First-principles data

clean (110) surface of tungsten, bis(cyclopentadienyl)dimethylhafnium adsorbed on a full inhibitor layer of butanethiol (bound by BuSH → C4H9* + S* + ½ H2; 2.7 per nm²), 1.48 nm² cell; rev-vdW-DF2//r2SCAN+rVV10 (remark: not checked against measurements); E_ads of the molecule (negative = bound) -0.69 eV
amorphous SiO2 with 4.1 F per nm², HfCl4 adsorbed, 1.45 nm² cell; optB88-vdW//r2SCAN+rVV10 (remark: not checked against measurements; one patch of a glass that a learned potential made; the slab has a lower form); E_ads of the molecule (negative = bound) -0.72 eV